DFT results

HSE run on CoNb2O6 (Pbcn) (remark: of the electrons alone, at long wavelengths) finished: refractive index (RI) = 2.21, optical birefringence = 0.117
DFT-LDA run on stibnite Sb2S3 (Pnma) (remark: of the electrons alone, at long wavelengths) finished: refractive index (RI) = 4.07, optical birefringence = 0.863; vs experimental value: refractive index 4.49 (stibnite, at 589.3 nm, lower of two directional values), size of the birefringence 0.22 (stibnite, single crystal, at 656 nm, difference of two measured principal indices)
r²SCAN+rVV10 with independent particles and HSE06's gap, at long wavelengths run on rock-salt RbBr (Fm-3m), on the r2SCAN+rVV10 structure finished: refractive index (RI) = 1.60, optical birefringence = 0.000; vs experimental value: refractive index 1.55 (rocksalt, single crystal)
HSE run on TbFeO3 (Pnma), on the r2SCAN+U structure (remark: on the structure from r²SCAN+U, of the electrons alone, at long wavelengths) finished: refractive index (RI) = 2.24, optical birefringence = 0.0489